Calculated properties

1. calcium manganese gallium germanide Ca3MnGa3Ge2 (P-62m), (10-10) surface, 12.0 Å film: PBEsol net magnetic moment μ 0.38 μ_B/atom
2. samarium cobalt germanide SmCoGe (Pnma), (100) surface, 3.6 Å film: PBEsol (remark: doubtful) net magnetic moment μ 1.69 μ_B/atom
3. cobalt rhodium fluoride CoRhF6 (R-3): HISS net magnetic moment μ 0.50 μ_B/atom
4. Ni-Fe-Pt compound Ni3Fe2Pt (P1): r²SCAN net magnetic moment μ 1.42 μ_B/atom
5. rubidium nickel indium chloride RbNiInCl6 (P312), (11-20) surface, 12.7 Å film: HSE06 net magnetic moment μ 0.22 μ_B/atom
6. CrPdAs (Pnma): PBEsol+SOC net magnetic moment μ 1.00 μ_B/atom
7. tantalum vanadium silicide TaVSi (P-62m): r²SCAN net magnetic moment μ 0.41 μ_B/atom
8. Mo-Mn-Fe-Al compound MoMnFeAl (F-43m), (110) surface, 6.1 Å film: rev-vdW-DF2 net magnetic moment μ 0.48 μ_B/atom
9. CrGeO4 (I41md): TM net magnetic moment μ 0.33 μ_B/atom
10. LaCr2P2 (I4/mmm), (101) surface, 3.6 Å film: r²SCAN net magnetic moment μ 1.73 μ_B/atom
11. Ca-Sc-Ta-Ir compound CaScTaIr2, (100) thin film, about 9 Å thick, with Rh for the outermost Ir: HSE06 net magnetic moment μ 0.10 μ_B/atom
12. Mo-Ru-Co compound MoRu4Co (P-6m2): vdW-DF2 net magnetic moment μ 0.22 μ_B/atom
13. Fe-Ir-Ni compound FeIr2Ni8 (C2/m), (001) surface, 10.9 Å film: PBEsol net magnetic moment μ 0.86 μ_B/atom
14. CrCu8 (I4/mmm), (110) surface, 10.8 Å film: HISS net magnetic moment μ 0.50 μ_B/atom
15. Ru-Fe-Ir compound RuFeIr3, (001) thin film, about 10 Å thick (on the ordered crystal's own axes), with Pd for the outermost Ir: PBEsol net magnetic moment μ 0.35 μ_B/atom
16. Co-Ag-Cu compound CoAg2Cu3 (P-3m1): HSE12s (remark: doubtful: the cells may be in different spin or electronic states, so their differences needn't come from the stated change) net magnetic moment μ 0.32 μ_B/atom